Crystal; Space group; Functional; ΔE_mix vs. P4/nmm TaMoN and P4/nmm TaWN [meV/atom]
Ta₂MoWN₂; P4mm; PET-OMat-S (machine-learned potential); -2.887